{"compound": "BeSe(001) surface", "space_group": "P42/mnm, no. 136", "system": "terminated by BeSe over BeSe", "method": "DFT (r2SCAN)", "mean tensile surface stress (τ11 + τ22)/2 [N/m]": 0.1}
{"compound": "Cu2In2Se3S", "space_group": "C2, no. 5", "method": "r2SCAN with HSE06 band edges", "p-type pinning energy E_pin(p) − E_VBM [eV]": -0.13, "n-type doping limit below the CBM [eV]": -0.22}
{"compound": "YCuTeS", "space_group": "P21/c", "system": "Mg on Cu's site", "method": "hybrid DFT (HSE06)", "ε(1+/0) − Ev [eV]": 1.13, "donor ionization energy (1+/0) [eV]": 0.00}
{"compound": "AgAlGe2O6", "space_group": "C2/c, no. 15", "system": "substitutional F impurity at the O site (FO), 8f site at (0.12, 0.11, 0.69), in equilibrium with the host's decomposition products", "method": "r2SCAN with HSE06 band edges", "midgap formation energy [eV]": 1.90}